{"formula": "fluorite-type SiO2", "sg": "Fm-3m", "xc": "DFT (r2SCAN)", "E − E(P6222) [meV/atom]": 1335}
{"formula": "hexagonal GeO2", "xc": "SevenNet-0 (machine-learned potential)", "E − E(P6222) [meV/atom]": -54.10}
{"formula": "rutile SnO2", "sg": "P42/mnm", "xc": "DFT-PBEsol", "E − E(P6222) [meV/atom]": -488.4}
{"formula": "cubic CrSi2", "sg": "#225", "xc": "MACE-MPA-0 (machine-learned potential)", "E − E(P6222) [meV/atom]": 468.1}
{"formula": "cubic WSi2", "sg": "#225", "xc": "PET-OMat-S (machine-learned potential)", "E − E(P6222) [meV/atom]": 788.1}
{"formula": "tetragonal CdF2", "sg": "#136", "xc": "TPSS", "remark": "doubtful: it includes the strain energy of another functional's geometry", "E − E(P6222) [meV/atom]": -169.9}
{"formula": "monoclinic LuPO4", "sg": "#14", "xc": "DFT-PBEsol", "E − E(P6222) [meV/atom]": -1.05}
{"formula": "CO2", "sg": "P42/mnm", "xc": "DFT (r2SCAN)", "E − E(P6222) [meV/atom]": 815.2}
{"formula": "trigonal TiO2", "sg": "#152", "xc": "GFN1-xTB (tight binding)", "E − E(P6222) [meV/atom]": 0.00}
{"formula": "cubic TaSi2", "sg": "#225", "xc": "PW91", "remark": "doubtful: it includes the strain energy of another functional's geometry", "E − E(P6222) [meV/atom]": 865.7}
{"formula": "tetragonal SiSe2", "sg": "#136", "xc": "DFT (r2SCAN)", "E − E(P6222) [meV/atom]": 128.2}